crystal & space group & case & method & electron affinity [eV] \\
\hline
LiCrSi2O6 & P21/c & (010) surface, ending in half a plane of Li2O4 over CrSi2O2, O, O, O, O, CrSi2O2 and Li2O4, from the bulk band edges & HSE06 & 3.52 \\
tetragonal Pb2CsCl5(102) surface & - & outermost layer Pb, subsurface 2 Cl, from the bulk band edges & HSE06 & 2.20 \\
Be4NaSbO7(10-10) surface & #186 & outermost layer a half layer of O, subsurface NaBeSbO, from the bulk band edges & HSE06 & 2.47 \\
C30H28CuN8O6S2(1-11) surface & #2 & outermost layer H (out of C2H2), subsurface H (out of CH), O, a half layer of C4H6, H, C (out of CH), H, H2N, C2H (out of C2H2) and C, from the bulk band edges & HSE06 & 3.65 \\
Cu2FeGeSe4 & I-42m & (101) surface, ending in half a plane of Ge over Se, from the bulk band edges & HSE06 & 4.61 \\
Sc2Se3(010) surface & #15 & outermost layer ScSe2, subsurface Sc2Se2, from the bulk band edges & r2SCAN & 4.56 \\
Li4GeO4(111) surface & #63 & outermost layer Li, subsurface O and 2 Li, from the bulk band edges & r2SCAN & 0.12 \\
Ba2GeO4(011) surface & #14 & outermost layer 2 O, subsurface Ba, from the bulk band edges & r2SCAN & 0.35 \\